First-principles data

When HNMe2 adsorbed on bare monoclinic ZrO2(-111) (undissociated, 0.75 molecules/nm²) is calculated with RPBE-D3//r2SCAN+rVV10, the adsorption energy (negative if bound) is -1.39 eV.

We ran rev-vdW-DF2 on acetylacetone (enol) adsorbed on bare CoSi2(111), ending in a Si-Co-Si trilayer (undissociated, 0.91 molecules/nm²) (remark: not checked against measurements) and found that its adsorption energy (negative if bound) is -0.94 eV.

We ran RPBE-D3//r2SCAN+rVV10 on atomic H adsorbed on bare GaN(10-10) (coverage 1.01 per nm²) (remark: not checked against measurements) and found that its adsorption energy (negative if bound) is -2.98 eV and its adsorption energy (against half a free H2 molecule) is -0.69 eV.

When SiH3(NMe2) adsorbed on Si(100)-(2×1), with one NH2 and one H on each dimer, and every NH2 on the same side of the row (undissociated, 0.85 molecules/nm²) is calculated with rev-vdW-DF2//r2SCAN+rVV10 (remark: not checked against measurements), the adsorption energy (negative if bound) is -0.36 eV.

We ran vdW-DF2 on Hf(NEtMe)4 adsorbed on Ru(0001), with a full layer of H in fcc hollows (undissociated, 0.63 molecules/nm²) (remark: not checked against measurements; at best metastable, as a reacted form is lower in r2SCAN+rVV10) and found that its adsorption energy (negative if bound) is -0.96 eV.

When Mo(NMe2)4 adsorbed on amorphous SiO2 with 4.1 Si-CH3 per nm² (undissociated, 0.69 molecules/nm²) is calculated with r2SCAN+rVV10 (remark: not checked against measurements; one small patch, and a learned potential made the glass), the adsorption energy (negative if bound) is -0.67 eV.

We ran optB88-vdW on MoCl5 adsorbed on bare C54-TiSi2(001) (coverage 0.64 per nm², intact) (remark: not checked against measurements; the thin slab distorts; the surface is metastable, as it has a lower form; at best metastable, as a reacted form is lower in r2SCAN+rVV10) and found that its adsorption energy (negative if bound) is -7.06 eV.

When Ta(NtBu)(NEt2)3 adsorbed on a free monolayer of MoS2 (undissociated, 0.72 molecules/nm²) is calculated with r2SCAN+rVV10 (remark: not checked against measurements), the adsorption energy (negative if bound) is -1.03 eV.